Calculated properties

Within optB88-vdW//rev-vdW-DF2, CH3O* → CH3* + O* on Rh(211) (remark: not checked against measurements) is found to have an energy change of the surface reaction, each species adsorbed on its own of -0.21 eV.
the elementary step RuHOF3* + H* → RuOF3* + H2* on Ru(0001) was studied in rev-vdW-DF2 (remark: this method puts whole depositions too far uphill), where its energy change of the surface reaction, each species adsorbed on its own equals 0.28 eV.
CH3CH2CH(ads) → CH3CH2C(ads) + H(ads) on Al-terminated Al3Ti(110) was studied in r2SCAN+rVV10//rev-vdW-DF2 (remark: not checked against measurements), where its energy change of the surface reaction, each species adsorbed on its own equals 0.23 eV.
Within rev-vdW-DF2//r2SCAN+rVV10, the reaction AsH2* → AsH* + H* (decomposition of an adsorbed fragment; the group's H moves to a surface Ge atom that is three or more bonds from its site, and its As atom bonds to a surface Ge atom that is two bonds from its site) at the two atoms of one dimer (Ge-AsH2 and Ge-H) on otherwise clean Si(001)-2×1, with its top layer of Ge (2.36 nm² cell) (remark: not checked against measurements) is found to have an energy of reaction to the product, lowest-energy site found of -0.26 eV.